gaseous WF(NH2) (name: amidofluorotungsten) was studied in ωB97X-D3(BJ) (remark: a ground state's spin is unsure), where its Hirshfeld partial charge on tungsten equals 0.24 e, its Hirshfeld partial charge on fluorine equals -0.21 e, its net charge on the amido ligand from Hirshfeld population analysis equals -0.03 e, its W Hirshfeld spin population equals 2.00, its F Hirshfeld spin population equals 0.01 and its sum of Hirshfeld atomic spin populations over the amido ligand equals -0.01.